First-principles data

Pa2AlC2 in P4/nmm
functional: r²SCAN
E_form: -0.5 eV per atom

NiCr3O6 in R-3
functional: r2SCAN+U
atomic volume: 10 Å³ per atom

Na2OsF7 in P6_3mc
functional: r²SCAN
maximum local magnetic moment: 1.40 Bohr magnetons
net magnetization: 0.00 T
min(E_non-FM) − EFM: -4 meV per magnetic atom

Gd3Y5O12 in P1
functional: r²SCAN
remark: the magnetic order is undecided
maximum local magnetic moment: 6.85 Bohr magnetons
net magnetization: 0.27 T
min(E_non-FM) − EFM: -2 meV per magnetic atom

Sb2PoTe2 in R-3m
functional: r2SCAN+rVV10
elastic shear modulus: 20 GPa
Young's modulus (Y): 50 GPa

CuGaSe2 in P-4m2, (001)-oriented surface
functional: r²SCAN
remark: may be polar
E_surf: 1.2 J/m^2

MgTe in P4/nmm, no spin
functional: r2SCAN+rVV10
volumetric mass density: 4.01 g/cm3
cohesive energy per atom: 3.09 eV per atom
experiment: MgTe (phase not stated): density 3.86 g/cm³ (hexagonal), cohesive energy 2.86 eV per atom (heats of formation)

Tl2Ge2S5 in C2/c
functional: r²SCAN
bulk modulus B0: 17 GPa